{"compound": "α-BeO", "system": "Va_O center, total spin moment of 0 μB in the -2 charge state and 1 μB in the -3 charge state", "method": "HSE06 hybrid DFT", "remark": "one charge is never the lowest (negative U)", "ΔQ (-2/-3) [amu^½ Å]": 2.58, "largest atomic displacement between the -2 and -3 charge states [Å]": 0.63}
{"compound": "aqueous cleavage of the Si-O bond of Si(OH)3-OH by water (helped by NH4⁺)", "system": "3 additional explicit H₂O, etchant at 1 mol L⁻¹, alternative pathway (associative) rather than the lowest found", "method": "DLPNO-CCSD(T)/CBS//B3LYP-D4 plus ωB97M-V/SMD solvation", "remark": "this method missed its lab check", "Gibbs energy of activation at 25 °C taken as the largest increase from the reactants or any preceding minimum [kJ mol⁻¹]": 99.3}
{"compound": "amorphous In-Ga-Zn oxide (In:Ga:Zn = 2:1:3)", "system": "O atom (bonded to 2 In and 1 Zn; 1.84 Å from the defect) at interstitial H (charge +1; as a hydroxyl; nearest metals Zn at 2.3 Å, Ga at 2.5 Å, Ga at 2.6 Å, In at 2.6 Å and In at 2.9 Å)", "method": "HSE06 on r2SCAN geometries", "remark": "such values missed their lab check; a learned potential made the glass; the sign means little, as η is near 1", "¹⁷O quadrupolar coupling constant C_Q [MHz]": -4.31}
{"compound": "one C atom on free-standing graphene with a single C vacancy whose 3 rim atoms are replaced by N", "system": "where the atom lands", "method": "r2SCAN+rVV10", "separation from the middle plane of the host sheet [Å]": 0.00, "atoms-in-molecules (Bader) charge of the carbon atom [e]": 1.56, "magnetic moment in the PAW sphere of C [μ_B]": 0.04, "shortest guest–sheet C–N distance [Å]": 1.38, "maximal single-atom displacement in the host sheet [Å]": 0.24, "net spin moment [μ_B]": 1}
{"compound": "InP", "space_group": "F-43m, cubic", "system": "Li interstitial at the (111) intrinsic stacking fault, charge state +1", "method": "HSE06 on r2SCAN geometries (VASP)", "remark": "not checked against measurements; uncertain by about 0.005 eV from the potential step across the fault", "minimum segregation energy over sites in the planar fault, for the side of the polar fault on which the defect has the lower energy, negative if bound to the fault [eV]": 0.199, "minimum segregation energy over sites near the planar fault, for the side of the polar fault on which the defect has the lower energy, negative if bound to the fault [eV]": -0.003}
{"compound": "Cu", "space_group": "Fm-3m, cubic", "system": "ordered Au-for-Cu substitution (1 per 16 Cu sites), neutral Cu15Au cell with Im-3m symmetry, [110] tension, lateral contraction and shears free to relax", "method": "r2SCAN meta-GGA", "true stress at 1% elongation [GPa]": 1.31, "true stress at 2.5% elongation [GPa]": 2.89, "true stress at 5% elongation [GPa]": 4.47, "true stress at 6.2% elongation [GPa]": 4.79, "true stress at 7.5% elongation [GPa]": 4.82, "true stress at 8.8% elongation [GPa]": 4.71}
{"compound": "interstitial H in the GeO2/Ge(111) interface region", "system": "6.2 Å from interface 1 into the Ge, q = +1: bonded to 2 Ge, q = -1: bonded to 1 Ge", "method": "TASK", "remark": "one site in one model; the same calculation in HSE06 missed its lab check", "defect level (+1/-1) above EV of germanium [eV]": 0.25}
{"compound": "first transition state in the aqueous oxidation of the Si-C bond of SiF3-CH2SiH3 (a cluster model of SiC or SiCO) by H2SO5", "system": "3 further explicit waters, etchant at 1 mol/L, its parts already together, multistep oxidation; at this point: Si-O forms and H transfer", "method": "ωB97M-V/SMD//B3LYP-D4", "bond order (Wiberg) of the Si–C linkage to the departing fragment": 0.79, "intrinsic atomic orbital partial charge on the central silicon atom [e]": 1.93, "net atomic charge of the leaving C from IAO population analysis [e]": -1.13, "Si-O Wiberg bond order (forming bond)": 0.36}
{"compound": "a-SiCN:H with 21 at.% H (modeled as Si46N32C26H28)", "system": "reaction Si-N + HCl → Si-Cl + H-N of one molecule with one Si-N bond, on average for 2 bonds taken as representative", "method": "PBE0-D3(BJ) on r2SCAN+rVV10 geometries", "remark": "barely checked against measurements; the glass is a bond-switching model; this glass's gap and easiest reactions may be those of defects; probably about 0.2 eV too low, to judge by coupled cluster on molecules; many such bonds gave no path; the molecule may have easier ways to react; at some sites the attacked bond doesn't fully break", "TS energy (relative to the isolated molecule and bare glass) [eV]": 0.73, "activation barrier ΔE‡ referenced to the molecule's most stable precursor state at the bond [eV]": 0.63}
{"compound": "a-InGaZnO4 at a low density of 4.75 g/cm³", "system": "O atom (bonded to 1 In, 1 Ga and 1 Zn; 3.04 Å from the defect) at an O vacancy holding one H (charge -1; as H on metal; the missing O was bonded to 2 In, 1 Ga and 1 Zn; nearest metals In at 1.7 Å, Ga at 2.0 Å, In at 2.4 Å, Zn at 2.7 Å and Zn at 3.4 Å)", "method": "HSE06 on r2SCAN geometries", "remark": "such values missed their lab check; a learned potential made the glass; it may ionize in a larger cell; metals trap two of the electrons, and in HSE06 such forms are almost never as stable as charge +1", "¹⁷O quadrupolar coupling constant C_Q [MHz]": 5.96}
{"compound": "interstitial H near the interface of HfO2/SiO2 on Si0.5Ge0.5(001) strained to Si", "system": "0.6 Å into the amorphous SiO2 from interface 1, the upper (001) face of Si0.5Ge0.5 against SiO2, bonded to 1 Ge + 1 Si at charge +1, bonded to 1 Si at charge -1", "method": "HISS", "remark": "one site in one model; its rebonding leaves an atom further out short of a bond; the same calculation in HSE06 missed its lab check", "0/-1 trap level above the Si0.5Ge0.5 valence band edge [eV]": 0.62}
{"compound": "Co", "space_group": "P63/mmc", "system": "Sb on Co's site at the basal ⟨a⟩ edge dislocation, Burgers vector 1/3⟨11-20⟩, line along ⟨1-100⟩, glide plane (0001), one defect per 8.7 Å of line", "method": "RPBE", "dNN(Sb) in the bulk [Å]": 2.60, "q_Löwdin(Sb), bulk [e]": -0.31, "Hirshfeld moment on the Sb atom in the bulk crystal [μ_B]": 0.09}
{"compound": "neodymium-doped ZrO2, antipolar orthorhombic phase (Pbca), 6.25% of cation sites doped, 1.56% of oxygen sites vacant as compensation", "system": "film constrained in plane to the (111) net of the polar phase, biaxially strained by -2%, own lowest-energy orientation, alloy modeled by one Zr30Nd2O63 SQS", "method": "r2SCAN+rVV10", "remark": "not checked against measurements; 4f levels left out", "calculated band gap (counting any defect levels) [eV]": 3.73}
{"compound": "Ni", "space_group": "Fm-3m, cubic", "system": "substrate-free layer, 0.4 nm thick, parallel to the (111) plane, 2-layer slab", "method": "RPBE on rescaled PBEsol geometries", "N(EF) [states/(eV atom)]": 1.65}
{"compound": "amorphous In-Ga-Zn oxide (In:Ga:Zn = 2:1:2)", "system": "O atom (bonded to 2 In, 1 Ga and 1 Zn; 2.52 Å from the defect) at interstitial H (charge -1; as H on metal; nearest metals Ga at 1.7 Å, In at 1.8 Å, Zn at 3.0 Å, In at 3.0 Å and Zn at 3.1 Å)", "method": "r2SCAN meta-GGA", "remark": "such values missed their lab check; a learned potential made the glass; usually not the lowest form at this charge; includes a lasting rearrangement of the glass", "¹⁷O quadrupolar coupling constant C_Q [MHz]": 1.92, "ηQ": 0.31}
{"compound": "cleavage of the SiH2-Si back bond (the Si-Si bond) by aqueous HF2⁻ and NH4⁺ on an edge of a ten-atom Si cluster capped with H, representing a Si(100) face", "system": "associative mechanism, 3 additional explicit waters, preformed etchant complex at 1 mol/L", "method": "ωB97M-V/SMD//B3LYP-D4", "remark": "this method missed its lab check; the change with temperature is unreliable; rough, as its top isn't a saddle; B3LYP-D4 and ωB97M-V disagree, so the saddle may be misplaced", "Gibbs energy of activation at 80 °C taken as the largest increase from the reactants or any preceding minimum [kJ mol⁻¹]": 110.2, "base-10 logarithm of the per-bond Eyring rate in s⁻¹ at 80 °C and a pre-associated etchant concentration of 1 mol L⁻¹": -3.4}
{"compound": "a-InGaO (In:Ga = 2:1)", "system": "In atom (bonded to 6 O; to 7 O without the defect; 2.36 Å from the defect) at an O vacancy (charge 0; the missing O was bonded to 1 In and 2 Ga; nearest metals Ga at 1.7 Å, Ga at 2.0 Å, In at 2.4 Å, In at 2.9 Å and Ga at 3.7 Å)", "method": "LAK on r2SCAN geometries", "remark": "such values missed their lab check, which had only other elements; a learned potential made the glass; it may ionize in a larger cell", "indium-115 quadrupolar coupling C_Q [MHz]": -179}
{"compound": "a shorted capacitor of wurtzite Ga0.67Sc0.33N (0001) between W(110) electrodes", "system": "8 cation planes thick, ordered alloy with zigzag chains of the rarer cation, bcc W strained to fit the film, single domain, at the interface that the polarization points toward", "method": "r2SCAN+rVV10", "remark": "not checked against measurements; an interface reacted", "interlayer spacing between the last cation layer of the film and the first electrode layer [Å]": 2.54, "buckling of the interfacial electrode plane [Å]": 0.46, "areal Bader charge density of the nearer half of the electrode [e/nm²]": -0.81, "average Bader charge per N atom in the film's outermost N layer [e]": -1.65, "maximum protrusion of film nitrogen beyond the film's outermost cations [Å]": -0.25}
{"compound": "reaction Ir(cyclo[CH2CHCHCHCHCH])(MeCp)* → Ir(MeCp)* + cyclo[CH2CHCHCHCHCH]* on Ir(111)", "method": "harmonic transition-state theory on rev-vdW-DF2", "remark": "this method missed its lab check on barriers; an adsorbate's ring lies on the surface, and has nearly left its metal; the barrier may be far too high, as the path may not begin at the reactant's lowest pose", "log10 of the rate constant of the forward reaction in s⁻¹ at 200 °C": 6.1, "log10 of the rate constant of the forward reaction in s⁻¹ at 300 °C": 7.5, "log10 of the rate constant of the forward reaction in s⁻¹ at 400 °C": 8.5}
{"compound": "(Sr, Hf)-codoped w-AlN with Sr on 12.5% and Hf on 12.5% of cation sites", "system": "stress-free, Al36Sr6Hf6N48 SQS supercell, one configuration, monodomain", "method": "r2SCAN meta-GGA", "remark": "not checked against measurements", "elastic modulus C11 [GPa]": 279, "elastic modulus C12 [GPa]": 125, "elastic modulus C13 [GPa]": 106, "elastic modulus C33 [GPa]": 261, "elastic modulus C44 [GPa]": 82}
{"compound": "elementary step Si2H6* → SiH3SiH2* + H* on NbSi2(10-12) (Si termination) with CH3O pre-adsorbed at 7.8 per nm²", "system": "slab cell with a surface area of 1.53 nm²", "method": "r2SCAN+rVV10//rev-vdW-DF2", "remark": "the same calculation in rev-vdW-DF2 missed its lab check on clean surfaces' barriers; the surface itself rearranges; an adsorbed state may be short-lived; the barrier may be far too high, as the top wasn't joined to the reactant; no saddle, as the path falls straight to the products", "energy of the highest point on the proposed reaction path with respect to the isolated adsorbed products [eV]": 0.44}
{"compound": "NbBr5 + Si2Cl6 → Nb(SiCl3)Br4 + SiBrCl3 (silylation, gas phase)", "method": "PBE0-D3(BJ)//ωB97X-D3(BJ)", "remark": "not checked against measurements", "enthalpic barrier at 298 K from infinitely separated reactants along the singlet reaction path [kJ mol⁻¹]": 161.7}
{"compound": "amorphous In-Ga oxide (In:Ga = 1:1)", "system": "In atom (bonded to 5 O; 3.73 Å from the defect) at an O vacancy holding one H (charge -1; as H on metal; the missing O was bonded to 2 In and 1 Ga; nearest metals Ga at 1.5 Å, In at 1.8 Å, In at 2.3 Å, Ga at 3.0 Å and Ga at 3.3 Å)", "method": "LAK on r2SCAN geometries", "remark": "such values missed their lab check, which had only other elements; a learned potential made the glass; it may ionize in a larger cell; metals trap two of the electrons, and in HSE06 such forms are almost never as stable as charge +1", "indium-115 quadrupolar coupling C_Q [MHz]": 230}
{"compound": "NbN", "space_group": "P-6m2, hexagonal", "system": "Ir_Nb center", "method": "r2SCAN meta-GGA", "QTAIM atomic charge q(Ir) [e]": 0.28, "Ir magnetic moment [μ_B]": 0, "defect relaxation volume [Å³]": 0.4, "minimum Ir-N distance [Å]": 2.16, "minimum Ir-Nb distance [Å]": 2.68}